r²SCAN+rVV10 predicts that the reaction SiF4(g) → SiF3* + F* (dissociative adsorption) at two bonded surface atoms (bare Si and bare Si) on Si(110) (rest of the surface covered with H) (A_cell = 1.25 nm²) (remark: its k-points omit Γ, so the gap may be too wide) has an energy of the slab's highest occupied state with respect to vacuum prior to reaction of -5.14 eV and a slab LUMO energy relative to vacuum before the reaction step of -4.16 eV.
r²SCAN+rVV10 gives the etch step (*CH2)(*O)2SiF + HF(g) + HF(g) → (*CH2)(*O)SiF2 + *OH + HF(g) (HF breaking the Si-O back bond, with a second HF as the proton's relay; CH2 in place of one of the site's O neighbours) on α-cristobalite SiO2 cut along the (101) plane and hydroxylated to 4.9 Q³ Si–OH groups per nm² (A_cell = 1.63 nm²) a top of the slab's occupied states relative to vacuum at the end of the step, with any evolved gas removed of -8.06 eV, a vacuum-referenced energy of the slab's lowest unoccupied state after reaction and desorption of any volatile product of -1.51 eV and a Δμ per cell along the outward normal (final minus initial surface, any gaseous product removed) of -0.01 e Å.